Relaxed structures from a DFT study of C on Mg's site in MgZnO2 (Pmc21)

They can include metastable forms and reference structures, such as a clean host or a free molecule. Learned potentials proposed many of the starting structures, and made any amorphous part.

A periodic cell (CMg15O32Zn16), relaxed in r2SCAN with forces of up to 0.11 eV/Å left:
64
Lattice="-6.5291 5.614 5.1527 -6.5291 5.614 -5.1527 -6.5291 -5.614 5.1527" pbc="T T T"
Mg -6.547 4.633 -2.513
O -8.198 3.699 -1.973
O -4.881 3.718 -1.974
O -9.777 6.519 -2.013
Mg -9.903 0.937 -0.058
O -11.802 1.882 -0.052
Zn -11.423 3.97 -0.138
Mg -3.197 0.895 -0.002
Mg -6.54 0.989 0.01
Zn -8.158 3.696 -0.004
Zn -4.888 3.691 -0.008
Mg -9.806 6.556 -0.016
Zn -11.465 9.359 0.043
O -8.263 1.804 0.577
O -4.813 1.8 0.589
O -9.795 4.676 0.616
O -13.021 4.767 0.612
O -11.418 7.435 0.588
O -13.932 1.906 0.732
O -6.519 4.474 0.675
O -13.063 10.173 0.701
C -12.637 1.74 0.943
Mg -3.229 -0.965 2.528
Mg -6.546 -0.932 2.514
Mg -9.828 -0.956 2.562
Zn -8.243 1.858 2.566
Zn -4.899 1.862 2.574
Mg -9.797 4.633 2.605
Mg -13.044 4.686 2.595
Zn -14.711 7.455 2.552
Zn -11.426 7.471 2.57
Mg -6.536 4.593 2.656
Zn -11.663 1.773 2.776
Zn -14.596 1.838 2.97
O -4.895 -1.794 3.086
O -9.9 0.918 3.142
O -6.563 0.929 3.149
O -14.683 3.761 3.137
O -16.351 6.515 3.15
O -8.167 -1.841 3.171
O -11.442 3.724 3.161
O -8.191 3.707 3.191
O -4.872 3.714 3.198
O -13.062 6.549 3.195
O -9.774 6.53 3.212
O -13.156 0.742 3.587
Zn -8.074 -1.754 5.114
Mg -9.826 0.927 5.128
Mg -6.541 1.018 5.126
Zn -11.424 3.742 5.154
Zn -8.117 3.72 5.183
Zn -14.717 3.81 5.152
Mg -13.084 0.864 5.576
O -9.749 -0.987 5.737
O -8.199 1.804 5.724
O -14.784 1.938 5.684
O -11.382 1.89 5.72
O -13.064 4.72 5.718
O -9.763 4.687 5.733
O -16.358 4.727 5.756
Mg -9.808 -0.974 7.718
O -13.105 0.894 7.705
Zn -14.725 1.897 7.701
Zn -11.455 1.885 7.743

A periodic cell (CMg15O32Zn16, charge +2), relaxed in r2SCAN with forces of up to 0.18 eV/Å left:
64
Lattice="-6.5291 5.614 5.1527 -6.5291 5.614 -5.1527 -6.5291 -5.614 5.1527" pbc="T T T"
O -6.529 5.326 -4.518
Mg -9.798 4.658 -2.552
Mg -6.527 4.731 -2.452
O -8.153 3.767 -2.035
O -4.9 3.766 -2.037
O -9.818 6.52 -1.946
Mg -9.922 0.942 -0.028
Mg -3.135 0.944 -0.019
Mg -6.531 1.005 0.038
Zn -8.189 3.7 -0.042
Zn -4.872 3.701 -0.045
Zn -11.52 3.755 -0.039
Mg -9.876 6.497 0.044
Zn -11.231 9.275 -0.044
C -13.061 0.999 0.448
O -11.924 1.636 0.359
O -8.271 1.823 0.57
O -4.79 1.823 0.569
O -6.53 4.534 0.56
O -9.863 4.597 0.589
O -13.056 4.727 0.628
O -11.46 7.496 0.624
Zn -8.164 1.862 2.547
Zn -4.894 1.862 2.545
Mg -6.529 4.608 2.544
Mg -9.787 -0.953 2.597
Mg -6.53 -0.953 2.579
Mg -13.056 4.692 2.602
Mg -9.783 4.651 2.56
Zn -14.679 7.477 2.627
Zn -11.428 7.475 2.629
O -8.157 -1.883 3.17
O -4.901 -1.883 3.163
O -9.763 0.903 3.216
O -6.528 0.924 3.165
Zn -14.684 1.874 3.16
Zn -11.423 1.876 3.208
O -8.155 3.748 3.194
O -4.902 3.747 3.194
O -14.692 3.791 3.162
O -11.421 3.794 3.17
O -16.35 6.534 3.158
O -13.055 6.546 3.223
O -9.761 6.531 3.167
O -13.057 0.911 3.414
Zn -8.074 -1.84 5.117
Mg -6.526 0.985 5.134
Zn -8.348 3.667 5.109
Mg -9.703 0.885 5.207
Zn -14.681 3.836 5.183
Zn -11.432 3.847 5.191
Mg -13.061 0.902 5.51
O -7.671 -3.976 5.563
O -14.793 1.905 5.588
O -11.323 1.906 5.577
O -9.732 -1.015 5.747
O -8.119 1.887 5.776
O -16.339 4.742 5.787
O -13.06 4.739 5.778
O -9.771 4.742 5.792
Zn -14.713 1.886 7.649
Zn -11.403 1.886 7.646
Mg -9.804 -0.963 7.716
O -13.057 0.914 7.658

A periodic cell (CMg15O32Zn16), relaxed in r2SCAN with forces of up to 0.21 eV/Å left:
64
Lattice="-6.5291 5.614 5.1527 -6.5291 5.614 -5.1527 -6.5291 -5.614 5.1527" pbc="T T T"
O -6.128 5.148 -4.122
Mg -6.444 4.752 -2.085
O -4.804 3.719 -1.974
O -8.153 3.811 -2.024
O -9.769 6.561 -2.047
Mg -6.489 0.989 -0.057
Mg -9.828 6.639 -0.071
Mg -3.246 0.823 -0.017
Mg -9.797 1.012 -0.047
Zn -8.258 3.737 -0.016
Zn -4.804 3.694 -0.001
Zn -11.442 3.763 -0.026
Zn -11.404 9.455 -0.005
O -6.505 4.593 0.414
C -0.727 -0.182 0.452
O -8.12 1.864 0.52
O -9.806 4.802 0.535
O -4.804 1.834 0.576
O -11.254 2.016 0.625
O -13.05 4.816 0.567
O -11.44 7.583 0.55
O -1.32 0.944 0.733
Mg -6.578 4.603 2.444
Mg -3.282 -0.956 2.531
Mg -9.793 -0.935 2.488
Mg -6.511 -0.937 2.492
Zn -8.204 1.824 2.491
Zn -11.468 1.859 2.511
Mg -13.075 4.702 2.532
Mg -9.849 4.671 2.483
Zn -11.407 7.485 2.546
Zn -14.683 7.558 2.509
Zn -4.889 1.881 2.559
Zn -14.567 1.814 2.781
O -14.707 3.741 3.044
O -8.229 3.715 2.999
O -8.154 -1.847 3.143
O -6.527 0.931 3.126
O -11.467 3.794 3.103
O -16.287 6.57 3.135
O -13.059 6.578 3.123
O -4.916 -1.815 3.152
O -9.784 0.887 3.173
O -4.947 3.779 3.169
O -9.784 6.531 3.184
O -12.976 1.028 3.48
Zn -8.13 -1.479 5.008
Zn -8.299 3.808 4.972
Mg -9.807 1.028 5.124
Mg -6.517 1.073 5.088
Zn -11.525 3.705 5.064
Zn -14.696 3.79 5.067
Mg -13.051 0.998 5.504
O -14.783 1.957 5.678
O -8.152 1.961 5.657
O -9.953 4.624 5.733
O -16.299 4.747 5.683
O -13.102 4.737 5.689
O -9.771 -0.882 5.764
O -11.356 1.922 5.763
Mg -9.823 -0.917 7.737
O -13.077 0.899 7.692
Zn -14.723 1.878 7.695
Zn -11.422 1.906 7.773

A periodic cell (CMg39O80Zn40, charge +2), relaxed in r2SCAN with forces of up to 0.10 eV/Å left:
160
Lattice="13.0582 0 0 6.5291 5.614 -10.3053 6.5291 11.228 5.1527" pbc="T T T"
C 19.586 6.573 -9.792
O 6.527 5.274 -9.655
Mg 9.794 4.646 -7.699
Mg 16.323 4.646 -7.701
Mg 13.058 4.661 -7.728
Zn 11.429 7.494 -7.729
Zn 14.686 7.494 -7.728
Mg 9.793 10.279 -7.692
Mg 13.057 10.266 -7.726
Mg 16.32 10.281 -7.693
Mg 19.586 10.318 -7.664
Mg 6.529 4.7 -7.606
Zn 8.15 7.501 -7.395
Zn 17.965 7.506 -7.388
O 9.779 6.534 -7.128
O 13.058 6.542 -7.141
O 16.338 6.534 -7.128
O 11.423 9.365 -7.135
O 14.692 9.364 -7.135
O 17.963 9.385 -7.111
O 21.208 9.381 -7.113
O 13.06 12.139 -7.123
O 16.318 12.15 -7.096
O 19.587 12.179 -7.085
O 22.858 12.15 -7.098
O 6.528 6.542 -6.986
Zn 11.434 3.741 -5.17
Zn 14.683 3.738 -5.17
Mg 13.058 6.57 -5.163
Mg 13.059 12.18 -5.156
Zn 14.871 14.903 -5.228
Zn 24.309 14.909 -5.23
Zn 4.888 3.715 -5.125
Zn 8.169 3.715 -5.125
Mg 9.823 6.555 -5.121
Mg 16.293 6.552 -5.121
Zn 8.16 9.392 -5.067
Zn 11.433 9.354 -5.14
Zn 14.675 9.356 -5.14
Zn 17.947 9.39 -5.066
Mg 16.321 12.186 -5.117
Mg 19.587 12.215 -5.11
Mg 22.855 12.188 -5.119
Zn 17.975 14.976 -5.127
Zn 21.198 14.978 -5.13
Mg 6.529 6.545 -4.996
O 9.795 4.686 -4.556
O 13.059 4.7 -4.562
O 16.322 4.685 -4.554
O 8.186 7.479 -4.573
O 11.438 7.473 -4.556
O 14.678 7.474 -4.559
O 17.93 7.478 -4.575
O 11.454 13.131 -4.553
O 6.529 4.655 -4.532
O 9.811 10.317 -4.54
O 13.054 10.321 -4.538
O 16.3 10.315 -4.537
O 19.585 10.333 -4.513
O 14.665 13.127 -4.549
O 17.943 13.106 -4.534
O 21.232 13.107 -4.535
O 16.308 15.941 -4.513
O 22.867 15.941 -4.514
O 19.587 15.951 -4.542
Zn 4.889 1.848 -2.557
Zn 8.171 1.849 -2.56
Zn 11.447 1.846 -2.612
Zn 14.673 1.843 -2.613
Mg 6.53 4.616 -2.558
Mg 9.798 4.631 -2.587
Mg 13.059 4.64 -2.607
Mg 16.318 4.631 -2.586
Zn 8.19 7.464 -2.557
Zn 11.442 7.469 -2.563
Zn 14.676 7.47 -2.567
Zn 17.928 7.462 -2.559
Mg 9.811 10.26 -2.564
Mg 13.058 10.262 -2.563
Mg 16.305 10.26 -2.561
Mg 19.587 10.275 -2.52
Zn 11.44 13.095 -2.548
Zn 14.682 13.093 -2.543
Zn 17.968 13.085 -2.527
Zn 21.207 13.083 -2.527
O 4.885 3.737 -1.977
O 8.174 3.736 -1.977
O 11.434 3.727 -1.966
O 14.682 3.725 -1.966
O 6.53 6.51 -2.013
O 9.812 6.495 -1.966
O 16.305 6.495 -1.967
O 8.176 9.346 -2.006
O 11.435 9.346 -1.974
O 14.681 9.345 -1.974
O 17.94 9.344 -2.006
O 9.813 12.14 -1.991
O 13.059 12.137 -1.956
O 16.308 12.139 -1.988
O 11.442 14.991 -1.993
O 14.675 14.991 -1.994
O 17.957 14.99 -2
O 21.218 14.989 -2
O 13.059 6.493 -1.945
O 19.587 12.141 -1.911
Mg 3.185 0.924 -0.002
Mg 9.873 0.924 -0.004
Mg 6.53 0.982 0.022
Zn 4.89 3.734 0
Zn 8.173 3.732 0.002
Zn 11.487 3.855 -0.047
Zn 14.626 3.857 -0.047
Mg 6.531 6.544 -0.026
Mg 9.808 6.539 0.007
Mg 16.311 6.537 0.006
Mg 13.059 6.605 0.022
Zn 8.176 9.319 -0.017
Zn 11.431 9.349 0.015
Zn 14.689 9.348 0.015
Zn 17.942 9.317 -0.018
Mg 9.805 12.167 -0.019
Mg 13.06 12.16 0.022
Mg 16.317 12.168 -0.017
Mg 19.589 12.157 0.109
O 1.139 1.605 0.527
O 11.918 1.607 0.521
O 17.922 13.102 0.544
O 21.257 13.1 0.543
O 4.818 1.844 0.589
O 8.242 1.842 0.59
O 3.214 4.63 0.628
O 9.844 4.632 0.629
O 6.531 4.668 0.599
O 8.169 7.427 0.58
O 17.951 7.425 0.579
O 11.417 7.462 0.615
O 14.702 7.461 0.615
O 19.588 10.227 0.557
O 9.79 10.297 0.596
O 13.06 10.291 0.633
O 16.33 10.297 0.595
O 11.428 13.068 0.603
O 14.693 13.068 0.601
O 13.056 4.713 0.667
Mg 6.53 10.252 2.531
Zn 4.901 7.455 2.558
Zn 8.16 7.457 2.559
Zn 11.418 7.503 2.604
Zn 14.698 7.501 2.603
Mg 9.789 10.287 2.557
Mg 13.059 10.275 2.607
Mg 16.329 10.287 2.555
O 19.588 12.12 2.883
O 8.154 9.357 3.169
O 11.407 9.386 3.193
O 14.711 9.385 3.191
O 17.963 9.356 3.167
O 9.767 12.149 3.211
O 16.35 12.149 3.208
O 13.059 12.153 3.206

A periodic cell (CMg39O80Zn40), relaxed in r2SCAN:
160
Lattice="13.0582 0 0 6.5291 5.614 -10.3053 6.5291 11.228 5.1527" pbc="T T T"
C 18.824 5.416 -9.894
O 18.225 6.543 -9.588
O 6.908 5.142 -9.346
Zn 8.157 7.472 -7.772
Zn 11.412 7.47 -7.755
Mg 13.046 10.258 -7.752
Mg 13.057 4.649 -7.743
Mg 16.304 4.618 -7.74
Mg 9.81 4.669 -7.724
Zn 14.7 7.468 -7.742
Mg 9.773 10.241 -7.744
Mg 16.315 10.248 -7.7
Mg 19.6 10.247 -7.711
Zn 18.053 7.396 -7.569
Mg 6.606 4.719 -7.376
O 13.07 6.527 -7.154
O 16.35 6.516 -7.156
O 14.676 9.348 -7.158
O 17.955 9.307 -7.188
O 11.421 9.356 -7.154
O 9.812 6.521 -7.099
O 21.213 9.371 -7.091
O 13.027 12.13 -7.15
O 16.29 12.132 -7.128
O 19.551 12.121 -7.117
O 22.815 12.115 -7.122
O 6.608 6.591 -6.908
Zn 24.311 14.997 -5.318
Zn 14.674 3.742 -5.155
Zn 11.423 3.75 -5.181
Mg 13.044 6.573 -5.184
Mg 16.309 6.565 -5.164
Zn 11.407 9.365 -5.169
Zn 14.651 9.361 -5.164
Mg 13.015 12.217 -5.182
Zn 21.09 14.867 -5.177
Zn 4.866 3.729 -5.125
Zn 8.219 3.716 -5.092
Mg 9.802 6.587 -5.148
Zn 8.165 9.366 -5.124
Zn 17.945 9.356 -5.141
Mg 19.545 12.141 -5.14
Mg 16.282 12.199 -5.143
Mg 22.822 12.188 -5.149
Zn 14.738 15.021 -5.141
Zn 17.934 14.954 -5.146
Mg 6.564 6.613 -4.975
O 6.543 4.679 -4.577
O 13.041 4.711 -4.565
O 16.317 4.707 -4.559
O 11.436 7.489 -4.558
O 14.674 7.475 -4.594
O 17.928 7.478 -4.557
O 13.037 10.344 -4.57
O 16.297 10.309 -4.594
O 14.639 13.145 -4.584
O 17.928 13.071 -4.552
O 11.395 13.166 -4.612
O 19.542 15.915 -4.557
O 9.809 4.72 -4.527
O 8.213 7.501 -4.485
O 9.805 10.327 -4.536
O 19.561 10.285 -4.509
O 21.166 13.021 -4.528
O 22.658 15.806 -4.542
O 16.34 15.936 -4.539
Zn 8.162 1.833 -2.577
Zn 11.4 1.828 -2.598
Zn 4.891 1.856 -2.56
Mg 6.529 4.628 -2.588
Mg 13.058 4.64 -2.61
Mg 9.787 4.652 -2.578
Mg 16.316 4.651 -2.588
Zn 11.416 7.484 -2.576
Zn 14.658 7.462 -2.604
Zn 17.928 7.478 -2.562
Mg 9.792 10.283 -2.573
Mg 13.027 10.281 -2.598
Mg 16.293 10.255 -2.613
Zn 11.415 13.136 -2.61
Zn 14.666 13.098 -2.586
Zn 14.68 1.863 -2.54
Zn 8.198 7.488 -2.518
Mg 19.573 10.281 -2.513
Zn 17.969 13.079 -2.542
Zn 21.178 13.072 -2.514
O 8.166 3.728 -2.005
O 11.415 3.723 -1.966
O 4.895 3.75 -2.002
O 14.683 3.771 -2.008
O 6.531 6.516 -2.017
O 13.035 6.506 -1.97
O 16.292 6.527 -2
O 8.171 9.37 -1.982
O 11.414 9.36 -1.98
O 14.652 9.353 -2.029
O 17.918 9.356 -2.019
O 16.292 12.128 -2.033
O 9.812 12.158 -1.985
O 13.031 12.155 -1.995
O 11.448 15.012 -1.985
O 17.959 14.976 -2.008
O 21.204 14.973 -1.984
O 9.812 6.501 -1.923
O 19.567 12.136 -1.863
O 14.75 14.948 -1.933
Zn 11.468 4.043 -0.088
Mg 16.299 12.178 -0.065
Mg 9.775 0.782 -0.018
Mg 6.56 0.937 -0.001
Mg 3.267 0.977 0.007
Zn 4.879 3.742 -0.002
Zn 8.146 3.705 -0.019
Zn 14.717 3.726 -0.023
Mg 6.522 6.553 -0.033
Mg 9.776 6.57 0.039
Mg 13.069 6.603 -0.004
Mg 16.3 6.569 -0.035
Zn 17.913 9.338 -0.028
Zn 8.154 9.353 0.001
Zn 11.394 9.351 0.011
Zn 14.648 9.361 -0.039
Mg 9.797 12.184 -0.005
Mg 13.042 12.18 -0.017
Mg 19.576 12.178 0.206
O 17.941 7.444 0.522
O 19.557 10.224 0.548
O 16.279 10.312 0.54
O 17.872 13.121 0.544
O 8.24 1.831 0.568
O 4.951 1.861 0.569
O 3.287 4.736 0.595
O 6.55 4.683 0.579
O 9.801 4.657 0.619
O 13.079 4.726 0.622
O 8.146 7.459 0.593
O 11.418 7.459 0.598
O 14.688 7.489 0.579
O 9.773 10.306 0.615
O 13.028 10.308 0.59
O 11.431 13.084 0.595
O 14.678 13.06 0.589
O 21.266 13.119 0.562
O 1.808 1.99 0.655
Zn 4.847 7.408 2.503
Mg 16.245 10.246 2.498
Mg 19.511 10.225 2.528
Zn 8.125 7.484 2.585
Zn 11.402 7.478 2.592
Zn 14.664 7.45 2.57
Mg 9.738 10.281 2.588
Mg 13.006 10.263 2.564
O 19.57 12.118 2.693
O 17.855 9.289 3.023
O 14.628 9.337 3.135
O 8.093 9.369 3.205
O 11.373 9.357 3.161
O 9.796 12.142 3.185
O 13.06 12.13 3.181
O 16.313 12.101 3.189

A periodic cell (CMg15O32Zn16, charge +2), relaxed in r2SCAN with forces of up to 0.26 eV/Å left:
64
Lattice="-6.5291 5.614 5.1527 -6.5291 5.614 -5.1527 -6.5291 -5.614 5.1527" pbc="T T T"
O -6.513 5.212 -4.702
Mg -6.516 4.726 -2.658
Mg -9.784 4.654 -2.542
O -8.108 3.785 -2.023
O -4.922 3.784 -2.022
O -9.743 6.552 -2.001
Mg -9.857 0.916 -0.012
Mg -3.173 0.916 -0.009
Mg -6.516 0.979 0.015
Zn -11.499 3.738 -0.017
Zn -8.122 3.756 -0.014
Zn -4.913 3.755 -0.014
Mg -13.044 6.595 -0.007
Mg -9.788 6.559 0.005
Zn -11.298 9.358 -0.038
O -11.853 1.605 0.42
O -8.22 1.862 0.566
O -4.81 1.861 0.564
O -9.839 4.635 0.554
O -13.045 4.715 0.643
O -11.421 7.523 0.591
O -6.517 4.7 0.72
Mg -6.516 -0.944 2.536
Mg -9.799 4.636 2.535
Mg -9.779 -0.959 2.606
Zn -14.614 1.829 2.611
Zn -11.473 1.829 2.618
Zn -8.15 1.874 2.554
Zn -4.877 1.874 2.552
Mg -13.045 4.668 2.62
Zn -14.666 7.493 2.601
Zn -11.419 7.491 2.603
Mg -6.515 4.673 2.702
O -14.675 3.701 3.136
O -11.415 3.702 3.136
O -8.125 -1.874 3.177
O -4.906 -1.872 3.178
O -13.044 0.897 3.249
O -9.812 0.938 3.151
O -6.514 0.924 3.161
O -8.159 3.765 3.174
O -4.871 3.763 3.171
O -16.311 6.505 3.179
O -13.043 6.539 3.194
O -9.774 6.503 3.182
C -6.515 -4.683 5.121
Zn -8.067 -1.861 5.131
Zn -8.267 3.743 5.112
Mg -13.047 0.923 5.192
Mg -9.773 0.945 5.157
Zn -14.666 3.711 5.154
Zn -11.428 3.713 5.153
O -7.702 -4.014 5.574
O -9.727 -0.976 5.71
O -8.139 1.909 5.743
O -13.047 4.691 5.719
O -14.666 1.823 5.82
O -11.425 1.823 5.814
O -16.283 4.694 5.785
O -9.806 4.694 5.788
Mg -9.761 -0.978 7.691
Zn -14.712 1.88 7.789
Zn -11.37 1.881 7.782
O -13.041 0.923 8.835

A periodic cell (CMg39O80Zn40, charge +2), relaxed in r2SCAN with forces of up to 0.11 eV/Å left:
160
Lattice="13.0582 0 0 6.5291 5.614 -10.3053 6.5291 11.228 5.1527" pbc="T T T"
Mg 6.53 4.738 -7.773
Mg 9.801 4.645 -7.703
Mg 13.06 4.649 -7.714
Mg 16.317 4.644 -7.704
Zn 8.103 7.457 -7.659
Zn 11.427 7.494 -7.737
Zn 14.691 7.493 -7.737
Zn 18.015 7.461 -7.662
Mg 9.791 10.264 -7.73
Mg 13.057 10.273 -7.728
Mg 16.322 10.267 -7.727
Mg 19.586 10.289 -7.702
O 9.758 6.545 -7.177
O 16.361 6.545 -7.179
O 17.959 9.335 -7.183
O 21.213 9.333 -7.184
O 13.058 6.536 -7.148
O 11.422 9.368 -7.145
O 14.692 9.367 -7.145
O 13.054 12.15 -7.123
O 16.314 12.139 -7.125
O 22.854 12.136 -7.126
O 19.585 12.152 -7.123
O 6.528 6.529 -7.045
Zn 4.914 3.74 -5.172
Zn 8.146 3.739 -5.173
Mg 9.796 6.569 -5.169
Mg 13.058 6.574 -5.168
Mg 16.321 6.569 -5.171
Zn 8.172 9.356 -5.153
Zn 17.943 9.357 -5.152
Mg 13.059 12.197 -5.154
Mg 19.588 12.192 -5.154
Zn 14.793 14.979 -5.184
Zn 24.379 14.972 -5.188
Zn 11.434 3.723 -5.136
Zn 14.681 3.724 -5.137
Mg 6.528 6.562 -5.072
Zn 11.425 9.36 -5.147
Zn 14.685 9.36 -5.147
Mg 16.315 12.195 -5.149
Mg 22.859 12.193 -5.149
Zn 17.975 14.976 -5.145
Zn 21.2 14.976 -5.149
O 13.06 16.442 -4.688
O 9.794 4.684 -4.579
O 13.058 4.695 -4.558
O 16.322 4.685 -4.58
O 8.175 7.479 -4.562
O 11.424 7.471 -4.58
O 14.693 7.471 -4.581
O 17.94 7.48 -4.563
O 9.791 10.32 -4.55
O 13.056 10.327 -4.555
O 16.322 10.32 -4.552
O 19.588 10.305 -4.584
O 11.447 13.147 -4.561
O 17.952 13.096 -4.564
O 21.225 13.097 -4.565
O 14.671 13.15 -4.562
O 6.53 4.678 -4.538
O 16.327 15.932 -4.517
O 19.588 15.933 -4.532
O 22.849 15.93 -4.518
Zn 4.903 1.862 -2.571
Zn 8.16 1.862 -2.57
Mg 6.529 4.637 -2.568
Mg 9.788 4.657 -2.599
Mg 13.057 4.677 -2.601
Mg 16.326 4.654 -2.599
Zn 8.167 7.487 -2.563
Zn 11.421 7.483 -2.583
Zn 14.689 7.483 -2.584
Zn 17.942 7.486 -2.564
Mg 9.79 10.271 -2.566
Mg 13.059 10.267 -2.578
Mg 16.327 10.272 -2.568
Mg 19.587 10.257 -2.607
Zn 11.438 13.098 -2.552
Zn 14.689 13.099 -2.553
Zn 17.962 13.088 -2.582
Zn 21.223 13.087 -2.582
Zn 11.392 1.881 -2.531
Zn 14.723 1.881 -2.532
O 4.883 3.741 -1.989
O 8.174 3.741 -1.988
O 11.44 3.739 -1.979
O 14.672 3.739 -1.979
O 6.526 6.521 -1.99
O 9.796 6.514 -1.973
O 13.056 6.525 -1.97
O 16.314 6.513 -1.974
O 8.151 9.37 -1.97
O 11.425 9.361 -1.993
O 14.693 9.361 -1.993
O 17.964 9.369 -1.972
O 13.063 12.143 -1.971
O 19.591 12.128 -1.98
O 9.799 12.155 -1.965
O 16.326 12.156 -1.965
O 11.465 15.008 -2.039
O 14.654 15.009 -2.039
O 17.957 14.966 -1.968
O 21.22 14.964 -1.969
O 13.057 0.911 -1.469
Mg 3.187 0.92 0.005
Mg 9.873 0.918 0.005
C 13.058 0.935 -0.026
Mg 6.53 0.966 0.02
Zn 4.893 3.734 -0.007
Zn 8.168 3.733 -0.006
Zn 11.489 3.766 -0.023
Zn 14.619 3.76 -0.022
Mg 9.803 6.548 0
Mg 16.312 6.544 -0.001
Mg 6.529 6.557 -0.014
Mg 13.057 6.592 0.001
Zn 8.143 9.355 0.022
Zn 11.43 9.354 -0.003
Zn 14.694 9.353 -0.004
Zn 17.974 9.355 0.019
Mg 9.784 12.181 0.011
Mg 13.061 12.176 0.006
Mg 16.337 12.181 0.01
Mg 19.589 12.157 -0.022
O 1.189 1.616 0.426
O 11.871 1.613 0.428
O 4.826 1.842 0.573
O 8.235 1.842 0.574
O 3.208 4.624 0.592
O 9.848 4.629 0.595
O 6.53 4.676 0.595
O 13.055 4.698 0.628
O 8.164 7.458 0.587
O 11.42 7.469 0.596
O 14.696 7.469 0.595
O 17.95 7.457 0.584
O 9.789 10.306 0.598
O 13.061 10.303 0.608
O 16.332 10.307 0.598
O 11.419 13.088 0.589
O 14.703 13.088 0.59
O 19.587 10.335 0.71
O 17.993 13.062 0.666
O 21.185 13.062 0.665
Zn 4.894 7.47 2.566
Zn 8.155 7.472 2.569
Zn 11.421 7.488 2.583
Zn 14.689 7.487 2.581
Mg 9.804 10.264 2.556
Mg 13.058 10.273 2.581
Mg 16.312 10.264 2.554
Mg 6.528 10.283 2.68
O 8.163 9.376 3.183
O 11.422 9.373 3.176
O 14.695 9.371 3.173
O 17.952 9.374 3.181
O 9.769 12.131 3.203
O 13.06 12.148 3.196
O 16.348 12.129 3.204

A periodic cell (CMg15O32Zn16, charge +2), relaxed in r2SCAN with forces of up to 0.21 eV/Å left:
64
Lattice="-6.5291 5.614 5.1527 -6.5291 5.614 -5.1527 -6.5291 -5.614 5.1527" pbc="T T T"
Mg -6.53 4.63 -2.671
Mg -9.757 4.664 -2.587
O -8.148 3.753 -1.962
O -4.911 3.753 -1.962
O -9.735 6.55 -2.027
Zn -11.445 3.955 -0.059
Mg -9.852 0.906 -0.018
Mg -3.206 0.907 -0.018
Mg -6.529 0.987 0.011
Zn -8.107 3.747 0.026
Zn -4.952 3.747 0.026
Mg -9.773 6.573 -0.024
Zn -11.429 9.344 0.017
O -11.919 1.703 0.358
O -13.058 10.244 0.534
O -8.233 1.852 0.577
O -4.825 1.852 0.577
O -13.059 4.74 0.614
O -9.793 4.679 0.583
O -11.388 7.448 0.599
O -6.53 4.715 0.787
Mg -6.529 -0.913 2.516
Mg -9.831 -0.949 2.566
Zn -8.172 1.877 2.566
Zn -4.886 1.877 2.566
Mg -9.796 4.648 2.562
Mg -13.059 4.697 2.593
Zn -14.679 7.488 2.585
Zn -11.439 7.488 2.586
Zn -14.612 1.853 2.707
Zn -11.506 1.853 2.703
Mg -6.53 4.634 2.788
O -9.853 0.937 3.124
O -14.677 3.728 3.114
O -11.441 3.728 3.114
O -8.155 -1.827 3.159
O -4.904 -1.828 3.161
O -13.058 0.851 3.224
O -6.529 0.935 3.17
O -8.197 3.742 3.178
O -4.862 3.742 3.177
O -16.349 6.524 3.186
O -13.058 6.548 3.196
O -9.768 6.524 3.185
C -6.53 -4.199 4.927
Zn -8.145 -1.654 5.09
Mg -9.816 0.961 5.127
Zn -14.689 3.765 5.133
Zn -11.428 3.765 5.133
Mg -13.058 0.902 5.192
Mg -6.529 1.03 5.15
Zn -8.158 3.731 5.17
O -7.671 -3.91 5.509
O -9.795 -0.932 5.736
O -13.058 4.704 5.712
O -8.2 1.835 5.751
O -14.663 1.861 5.758
O -11.454 1.862 5.759
O -16.318 4.683 5.757
O -9.799 4.683 5.756
Mg -9.792 -0.966 7.714
Zn -14.836 1.97 7.684
Zn -11.283 1.968 7.685
O -13.058 1.08 8.804

A periodic cell (CMg15O32Zn16), relaxed in r2SCAN with forces of up to 0.14 eV/Å left:
64
Lattice="-6.5291 5.614 5.1527 -6.5291 5.614 -5.1527 -6.5291 -5.614 5.1527" pbc="T T T"
Mg -6.536 4.686 -2.666
O -8.168 3.752 -2.019
O -4.896 3.759 -2.013
O -9.823 6.486 -1.974
Mg -9.81 0.896 -0.079
Zn -8.13 3.72 -0.051
Mg -3.164 0.885 0.009
Mg -6.508 0.997 -0.008
Zn -4.861 3.715 -0.045
Zn -11.501 3.879 -0.036
Mg -9.824 6.5 0
Zn -11.384 9.321 -0.04
O -8.23 1.826 0.535
O -4.796 1.818 0.549
O -12.289 2.029 0.606
O -6.502 4.508 0.649
O -9.805 4.615 0.59
O -13.024 4.906 0.575
O -11.374 7.444 0.597
O -13.01 10.042 0.577
Mg -3.263 -0.982 2.543
Mg -9.834 -0.94 2.514
Mg -6.512 -0.904 2.522
Zn -8.189 1.896 2.519
Zn -4.868 1.885 2.525
Mg -13.061 4.731 2.526
Zn -14.675 7.498 2.526
Mg -9.783 4.668 2.568
Zn -11.41 7.494 2.573
Mg -6.514 4.626 2.65
Zn -11.551 1.866 2.93
O -8.169 -1.781 3.04
Zn -14.652 1.805 3.023
O -9.845 0.943 3.077
O -6.534 0.973 3.111
O -14.657 3.748 3.114
O -4.829 3.74 3.119
O -11.447 3.781 3.104
O -16.345 6.537 3.14
O -4.909 -1.859 3.156
O -8.187 3.739 3.152
O -13.058 6.572 3.188
O -9.738 6.552 3.192
O -13.052 0.812 3.443
Zn -8.014 -1.793 5.02
Mg -9.76 0.911 5.076
Mg -6.518 1.108 5.091
Zn -14.673 3.793 5.139
Zn -11.436 3.767 5.122
Zn -8.152 3.75 5.153
Mg -13.053 0.858 5.498
C -7.065 -3.505 5.562
O -14.756 1.89 5.6
O -11.354 1.877 5.611
O -9.701 -0.975 5.668
O -8.2 1.838 5.71
O -16.32 4.712 5.711
O -13.044 4.729 5.716
O -9.814 4.657 5.737
O -7.836 -4.418 6.045
Mg -9.761 -0.964 7.65
Zn -11.408 1.899 7.644
O -13.066 0.939 7.69
Zn -14.702 1.938 7.654
